Formula & System & Method & Remark & Result \\
\hline
Ge(001) 2×1 surface with the first layer replaced by Si, without co-adsorbates & reaction H* + H* → H2(g) (recombinative desorption) at the two atoms of one dimer (Si-H and Si-H), 2.56 nm² cell & rev-vdW-DF2//r2SCAN+rVV10 & not checked against measurements & ΔE to the non-interacting products (reaction energy) 1.76 eV; reaction energy to the adsorbed products, before desorption 1.71 eV; desorption energy of the gas-phase product 0.05 eV \\
reaction of adsorbed Rh(PF$_{3}$)$_{2}$ with adsorbed AlH$_{3}$Cl to form adsorbed RhH(PF$_{3}$)$_{2}$ and AlH$_{2}$Cl on Rh(111) & - & RPBE//rev-vdW-DF2 & this method puts whole depositions too far uphill; a bond is so stretched that an adsorbate may be little more than its pieces; a ligand is bound by another atom than usual & energy change of the surface reaction, each species adsorbed on its own 0.02 eV \\
hydroxylated monoclinic ZrO2(-111), with 4.5 bridging OH per nm² & reaction O-H* + MoO2Cl2 → O-MoO2Cl* + HCl at a full inhibitor layer of butanal (bound by butanal + H* → C4H9O*; 3.0 per nm²), 1.33 nm² cell & HSE06-D3(BJ)//r2SCAN+rVV10 & not checked against measurements; other bonds change too & reaction energy including product desorption, relative to the separated reactants -0.99 eV \\
reaction TaHCp2* → TaCp2* + H* on Si-terminated TaSi2(10-12) & - & RPBE//rev-vdW-DF2 & this method puts whole depositions too far uphill & energy change of the surface reaction, each species adsorbed on its own 0.34 eV \\
non-crystalline Si$_{3}$N$_{4}$ with 4.3 surface NH$_{2}$ and 4.3 surface NH per square nanometer & reaction [C6H5S]* + Mo(CO)6 → [C6H5S]Mo(CO)5* + CO at a full inhibitor layer of benzenethiol (bound by PhSH + NH2* → C6H5S* + NH3; 3.4 per nm²), less one molecule per cell,, 1.16 nm² cell & r2SCAN+rVV10 & not checked against measurements; its edge-sharing tetrahedra may be unusually reactive; one patch of a glass that a learned potential made; the slab has a lower form & final-state energy with products adsorbed, relative to reactants at infinite separation 1.34 eV; reaction energy including product desorption, relative to the separated reactants 1.35 eV \\
OH-covered a-InGaZnO$_{4}$ with 6.9 OH nm⁻² & reaction O-H* + O-SiH(NMe2)2* → (O)2SiH(NMe2)* + HNMe2 (later ligand exchange; following O-H* + SiH(NMe2)3 → O-SiH(NMe2)2* + HNMe2; the grafted Si is bonded to one O of the surface), 1.16 nm² cell & rev-vdW-DF2//r2SCAN+rVV10 & not checked against measurements; may be largely strain; one patch of a glass that a learned potential made & ΔE to the non-interacting products (reaction energy) 1.11 eV; reaction energy to the adsorbed products, before desorption 0.55 eV; desorption energy of the gas-phase product 0.57 eV \\
*MoF$_{2}$ → *MoF + *F on Mo(110) predosed with carbon to 10.7 atoms nm⁻² & 1.12 nm² cell & r2SCAN+rVV10//rev-vdW-DF2 & this method puts whole depositions too far uphill; the surface itself rearranges; the layer rearranges into a higher form than its reference, and a lower one may exist; the layer rearranges into a lower form than its reference; the layer has a lower arrangement that the search missed; may include a further rebuilding of the surface & energy change of the surface reaction, each species adsorbed on its own 0.40 eV \\
Ti(HN(CH$_{3}$)$_{2}$)(NH$_{2}$)(ad) → Ti(NH$_{2}$)(ad) + HN(CH$_{3}$)$_{2}$(ad) on TiN(100) (N/Ti termination) & - & RPBE//rev-vdW-DF2 & this method puts whole depositions too far uphill & energy change of the surface reaction, each species adsorbed on its own 0.54 eV \\
CH$_{3}$C(CH$_{2}$)(O)C(CH)CH$_{2}$* → CH$_{3}$C(CH)(O)C(CH)CH$_{2}$* + H* on Ru(10-11) & - & optB88-vdW//rev-vdW-DF2 & not checked against measurements & energy change of the surface reaction, each species adsorbed on its own 0.11 eV \\
Nb(110) with 0.8 Cl/nm² on the terrace & etch step *NbO + *Cl → NbOCl(g) (the Nb is an adatom, and takes Cl from the terrace), 1.23 nm² cell & rev-vdW-DF2//r2SCAN+rVV10 & not checked against measurements; its electronic state is in doubt & reaction energy to the adsorbed products, before desorption 0.23 eV; ΔE$_{reaction}$ (product adsorbed, most stable form found) -0.07 eV \\
reaction Zn(dmap)* → Zn* + dmap* on Cu(111) & dmap: 1-dimethylamino-2-propoxide & optB88-vdW//rev-vdW-DF2 & this method puts whole depositions too far uphill & energy change of the surface reaction, each species adsorbed on its own 0.31 eV \\
BHCl* → BH* + Cl* on Co(0001) & - & rev-vdW-DF2 & not checked against measurements & energy change of the surface reaction, each species adsorbed on its own -0.28 eV \\
CFO* → CO* + F* on Ir(211) & - & r2SCAN+rVV10//rev-vdW-DF2 & not checked against measurements & energy change of the surface reaction, each species adsorbed on its own -1.13 eV \\
AlCl2I(ads) → AlClI(ads) + Cl(ads) on NiAl(110) with mixed Al/Ni termination & - & r2SCAN+rVV10//rev-vdW-DF2 & this method puts whole depositions too far uphill; a pose with a barely broken bond is lower & energy change of the surface reaction, each species adsorbed on its own 0.18 eV \\
the reaction CH2COH* → CHCOH* + H* on Ni(111) & - & rev-vdW-DF2 & not checked against measurements & energy change of the surface reaction, each species adsorbed on its own -0.63 eV \\
the reaction MoONCl2* + H* → MoONCl* + HCl* on Mo/N-terminated β-Mo2N(001) & - & rev-vdW-DF2 & this method puts whole depositions too far uphill & energy change of the surface reaction, each species adsorbed on its own 2.00 eV \\
reaction HCl* → Cl* + H* on Si-terminated TiSi(210) (axes b < c < a) & - & optB88-vdW//rev-vdW-DF2 & not checked against measurements & energy change of the surface reaction, each species adsorbed on its own -1.28 eV \\
amorphous TiO$_{2}$ film surface with an areal OH density of 4.1/nm² & reaction O-[C4H12NSi]* + Ru(EtCp)2 → O-Ru(EtCp)* + [C4H12NSi]EtCp* (Ru(EtCp)2 = bis(ethylcyclopentadienyl)ruthenium) at a full inhibitor layer of bis(dimethylamino)dimethylsilane (bound by SiMe2(NMe2)2 + H* → SiC4H12N* + C2H7N; 2.0 per nm²), less one molecule per cell,, 1.46 nm² cell & HSE06-D3(BJ)//r2SCAN+rVV10 & not checked against measurements; one patch of a glass that a learned potential made & final-state energy with products adsorbed, relative to reactants at infinite separation 1.99 eV \\
reaction Co(tmeda)(C2H5)Cl* + H* → Co(tmeda)Cl* + C2H6* on Al/Co-terminated CoAl(110) & tmeda: tetramethylethylenediamine & optB88-vdW//rev-vdW-DF2 & this method puts whole depositions too far uphill; the program warned about an electronic state & energy change of the surface reaction, each species adsorbed on its own -0.90 eV \\
amorphous HfO$_{2}$ film surface with an areal OH density of 6.7/nm² & reaction O-H* + WCl5 → O-WCl4* + HCl, 1.19 nm² cell & HSE06-D3(BJ)//r2SCAN+rVV10 & not checked against measurements; one patch of a glass that a learned potential made & annealed-surface reaction energy, separated reactants to separated products -2.54 eV \\
bare amorphous Al2O3 & reaction O-[C4H12NSi]* + MoO2Cl2 → O-MoOCl2(O[C4H12NSi])* at a full inhibitor layer of (dimethylamino)trimethylsilane (bound by SiMe3(NMe2) → SiC4H12N* + CH3*; 0.9 per nm²), 1.11 nm² cell & r2SCAN+rVV10 & not checked against measurements; one patch of a glass that a learned potential made & final-state energy with products adsorbed, relative to reactants at infinite separation -0.89 eV \\
amorphous MoO3 with 4.1 OH per nm² (a model of molybdenum's native oxide) & reaction O-[C3H9Si]* + MoO2Cl2 → O-MoOCl2(O[C3H9Si])* at a full inhibitor layer of (dimethylamino)trimethylsilane (bound by SiMe3(NMe2) + H* → SiC3H9* + C2H7N; 2.7 per nm²), 1.46 nm² cell & HSE06-D3(BJ)//r2SCAN+rVV10 & not checked against measurements; one patch of a glass that a learned potential made & final-state energy with products adsorbed, relative to reactants at infinite separation -0.30 eV \\
(2×1) Si(100) with F on every dimer atom, one each & etch step (*Ge)(*Si)SiF2 → the surface without it + SiF2(g) (SiF2 leaving; once the site has reacted with 1 F2; Ge in place of one of the site's Si neighbours), 1.18 nm² cell & rev-vdW-DF2//r2SCAN+rVV10 & r2SCAN+rVV10 missed its lab check on desorption & reaction energy with the separated products as the final state 2.43 eV; desorption energy of the volatile product 0.34 eV \\
splitting of chemisorbed MoBr$_{2}$ into adsorbed MoBr and a bromine adatom on Si-terminated Mo$_{3}$Si(110) & - & optB88-vdW//rev-vdW-DF2 & this method puts whole depositions too far uphill & energy change of the surface reaction, each species adsorbed on its own 0.30 eV \\